DFT results

DD-RSH-CAM gives interstitial As in monoclinic zirconia (P21/c, #14) (remark: a lower state may be missing; this method missed its lab check) a (3+/1+) charge transition level above the VBM of 3.95 eV, a (3+/1+) charge transition level below the CBM of 2.34 eV, a (1+/1-) charge transition level above the VBM of 4.81 eV, a (1+/1-) charge transition level below the CBM of 1.48 eV, a (1-/3-) charge transition level above the VBM of 4.99 eV and a (1-/3-) charge transition level below the CBM of 1.30 eV.
LAK on r²SCAN geometries predicts that In2O3 (Ia-3) with Al on 6.25% of the In sites (1.9×10²¹ cm⁻³) (periodic array of neutral dopants, site beside 6 O, at the undoped r2SCAN lattice, site symmetry -3, no spin-orbit coupling) (remark: not checked against measurements; another form is close in energy, and other methods may prefer it) has a zone-folding-corrected conduction-band group velocity relative to the undoped band's, at the Fermi level that one electron per dopant would give of 0.97, an unfolded conduction band (CB) weight at the Fermi level for an electron density equal to the dopant density of 97 %, a relative Al weight in conduction-band states at the one-electron-per-dopant filling level of 0.8 % and a host CB weight on the substitution site before doping (at E_F for one electron per dopant) of 3.5 %.
rev-vdW-DF2 predicts that the band of the Si-Si stretch of SiH2 bonded to two Si (mixed with the motion of the slab's own bonds; the lower in wavenumber of 2 such; one mode per cell) at the reacting site after the step SiH2(g) → SiH2* (at the two atoms of one dimer (bare Si and bare Si)) on clean (2 × 1) Si(001) surface (simulation cell of 2.4 nm²) (remark: the product may have lower forms) has a d_avg of the bonds involved in the stretching mode of 2.337 angstrom.
r²SCAN gives Sn substituting for Si in NiSi (nickel monosilicide) (Pnma, #62) a relaxation volume V_rel calculated with a supercell of 192 lattice sites of 9.6 Å3, a d_min(defect–Ni) of 2.44 angstrom, a Sn defect-atom offset from the site center, Δr of 0.10 angstrom and a Bader charge on the Sn point-defect atom of 0.60 e.
r²SCAN predicts that Sc on Ca's site in CaF2 (Fm-3m) has a Bader charge of the Sc atom in charge state +1 of 2.31 e, a Bader charge of the Sc atom in charge state 0 of 1.72 e and a Bader charge of the Sc atom in charge state -2 of 0.67 e.
r²SCAN predicts that an In atom (bonded to 6 O; 3.62 Å from the defect) at interstitial H (charge +1; as a hydroxyl; nearest metals Zn at 2.2 Å, In at 2.6 Å, In at 2.7 Å, In at 2.8 Å and In at 2.9 Å) in amorphous multicomponent oxide with In, Ga and Zn cations in a mole ratio of 10:1:1 (remark: not checked against measurements; a learned potential made the glass; without the cell's charged background, about 0.2 eV higher per unit of positive charge; with the core hole its sign may differ) has an initial-state In 1s core-level binding energy shift relative to the In average in the defect-free film of 0.05 eV and an initial-state In 1s core-level shift (CLS) from the same atom's binding energy in the pristine structure of 0.20 eV.
PBEsol on r²SCAN geometries predicts that glide on (10-10) with slip vector 1/3[-12-10] in Hf (hafnium) (P63/mmc, #194) (2% biaxial tensile strain in the plane) (remark: not checked against measurements) has a γ_usf, relaxed parallel as well as perpendicular to the slip plane of 432 mJ/m².
ωB97M-V//ωB97X-D3(BJ) predicts that the gas-phase dissociative ionization e⁻ + SiH2(SMe) → SiH2⁺ + SMe + 2 e⁻ (remark: not checked against measurements) has a thermodynamic energy threshold E_thr at 0 K of 11.65 eV.
PBE0-D3(BJ)//ωB97X-D3(BJ) gives gaseous IrH2 (name: iridium dihydride) (remark: not checked against measurements) an ionization energy without geometry relaxation of 8.82 eV, an adiabatic IP of 8.77 eV and a vertical electron affinity EA_v of 0.80 eV.
scalar-relativistic Hartree-Fock predicts that the bromine–osmium neutral-atom pair in isolation (classical trajectories on the repulsive branch of the lowest potential curve found, at the stated c.m. energy) (remark: not checked against measurements) has a MTCS at 100 eV of 4.96 Å², a MTCS at 300 eV of 3.21 Å², a MTCS at 1000 eV of 1.80 Å² and a MTCS at 3000 eV of 0.998 Å².
HSE06 on r²SCAN geometries gives 4H-SiC (P63mc) with As on 2.78% of the Si sites (1.3×10²¹ cm⁻³) (periodic array of neutral dopants, site beside 4 C (quasi-cubic), at the undoped r2SCAN lattice, site symmetry 3m, no spin-orbit coupling) (remark: not checked against measurements; another form is close in energy, and other methods may prefer it) a Fermi velocity relative to that of the undoped band, corrected for supercell zone folding of 0.97, a spectral weight retained by the unfolded band at E_F of 95 %, an arsenic admixture in the band at the Fermi energy of 6.0 % and a fraction of the band on the replaced host atom prior to doping, at the Fermi surface of 1.9 %.
ωB97M-V//PBE0-D3(BJ) predicts that the gas-phase reaction Zr(MeCp)2Me(OMe) + HF → Zr(MeCp)2F(OMe) + CH4 (remark: not checked against measurements; the reactants first form a complex; the barrier from the reactants' complex may be much higher) has a H_TS − ΣH(separated reactants) at 298 K, one step of -2.2 kJ mol⁻¹, a G_TS − ΣG(separated reactants) at 298 K and 1 bar, one step of 44 kJ mol⁻¹, a G_TS − ΣG(separated reactants) at 500 K and 1 bar, one step of 75 kJ mol⁻¹ and a G_TS − ΣG(separated reactants) at 700 K and 1 bar, one step of 107 kJ mol⁻¹.